First-principles data

Ba5Mg (space group C2/m), (110) surface, 8.3 Å film
functional: HSE06
remark: doubtful: it includes the strain energy of another functional's geometry
surface energy: 0.4 J/m^2

Y2Sb (space group P4/nmm, #129), (100) facet, d_slab = 11.0 Å
functional: PBEsol
surface energy: 1.1 J/m^2

SrTeF6 (space group C2/m, #12), (100) facet, d_slab = 8.9 Å
functional: r2SCAN+D3(BJ)+SOC
surface energy: 0.1 J/m^2

AlCu11 (space group P-62m, #189), (10-10) facet, d_slab = 7.6 Å
functional: HSEsol
remark: doubtful: it includes the strain energy of another functional's geometry
surface energy: 1.8 J/m^2

HfZr2TiN4 (space group P3m1), (11-20) surface, 4.6 Å film
functional: r2SCAN
surface energy: 2.6 J/m^2

LuB2C (space group Pbam, #55), (100) facet, d_slab = 13.3 Å
functional: HISS
remark: doubtful: it includes the strain energy of another functional's geometry
surface energy: 2.9 J/m^2

Ag2Au3Pt2 (space group C2/m, #12), (001) facet, d_slab = 17.0 Å
functional: HSE06
remark: doubtful: it includes the strain energy of another functional's geometry
surface energy: 1.0 J/m^2

Cr5V4 (space group I4/mmm, #139), (100) facet, d_slab = 8.6 Å
functional: LDA
remark: doubtful: it includes the strain energy of another functional's geometry
surface energy: 4.0 J/m^2